A neutral vacant copper site (site 2 of 2) in Cu₆InGa (space group P6̄m2, no. 187) (24 atoms per supercell) was studied in LDA, where its density of states N(E) averaged over approximately EF ± 0.4 eV equals 0.322 states/eV per atom.

A neutral Si vacancy (site 4 of 5) in HfCo2NiSi5 (space group P3m1) (36-atom cell) was studied in optB86b-vdW, where its density of states N(E) averaged over approximately EF ± 0.4 eV equals 0.359 states/eV per atom.